Calculated properties

## K2Ag2NpSe4 [C2/m, monoclinic]
r²SCAN+rVV10 shifted to the HSE06 gap results
n(589 nm, E ⊥ ab): 2.58
589 nm refractive index along an indicatrix axis inclined at 10° to b: 2.87
RI at 589 nm (vibration direction 10° from a): 3.07